Simulation summary

compound, space group, system, method, density of electronic states g(E) within roughly 0.4 eV on either side of the Fermi level [states/eV per atom], largest on-site spin moment [μ_B]
rutile VO2, P42/mnm, spins alternating (001) planes, LDA+U, 0.188, 0.927